We ran MACE-MPA-0 (machine-learned potential) on MgZnCu2N (P4/mmm) (remark: doubtful: it relaxed to a cell whose proportions differ from the given one's by over 8%) and found that its formation energy is 0.2 eV per atom. When GaTaO4 (Immm) is calculated with r2SCAN+D3(BJ) (remark: doubtful: it includes the strain energy of another functional's geometry), the formation energy is -2.6 eV per atom.